formula	system	method	remark	result
amorphous Ta2O5 with 4.7 OH per nm²	reaction BuPO3H2 → O2P(OH)Bu* + H* (by O-H scission; BuPO3H2 = butylphosphonic acid), 1.27 nm² cell, gas at 10 Pa	transition-state theory on optB88-vdW//r2SCAN+rVV10	r2SCAN+rVV10 missed its lab check on sticking probabilities; one patch of a glass that a learned potential made; the product can fall back, so it assumes a further step that takes 1 s; the slab has a lower form; with estimated vibrations	lg(r_net / s⁻¹) per site, competing pathways excluded, T = 150 °C -3.2; lg(r_net / s⁻¹) per site, competing pathways excluded, T = 250 °C -2.5; lg(r_net / s⁻¹) per site, competing pathways excluded, T = 350 °C -2.0; lg(r_net / s⁻¹) per site, competing pathways excluded, T = 450 °C -3.2
van der Waals stack of 4 WSe2 monolayers in AbA/CaC/BcB/CbC registry	stacking listed bottom to top, anions in uppercase	rev-vdW-DF2 with spin-orbit coupling	not checked against measurements	valence-band maximum (VBM) at K vs. vacuum above the slab -4.979 eV; layer-projected weight of the valence band maximum (VBM) on layer 1 from the bottom 99 %; layer-projected weight of the valence band maximum (VBM) on layer 2 from the bottom 1 %; layer-projected weight of the valence band maximum (VBM) on layer 3 from the bottom 0.00 %; layer-projected weight of the valence band maximum (VBM) on layer 4 from the bottom 0.00 %; EC − E_vac,top at 0.56 of the Γ→K path -4.065 eV
N_O in a-InGaZnO4	O site originally coordinated by two Ga (1.84, 1.88 Å) and one Zn (2.03 Å), Fermi level at the CBM, referenced to ½N2 and ½O2	r²SCAN	a learned potential made the glass; not checked against measurements, and a related check on crystals missed; one site in one model	formation energy of the defect in the +1 charge state 5.54 eV; formation energy of the defect in the -1 charge state 4.12 eV
amorphous mixed oxide of indium, gallium and zinc in the atomic proportions 4:2:3	In atom (bonded to 5 O at 2.05 to 2.19 Å), no defects, quench #6	r2SCAN with semicore states	such values missed their lab check, which had only other elements; a learned potential made the glass	¹¹⁵In quadrupolar coupling constant C_Q 261 MHz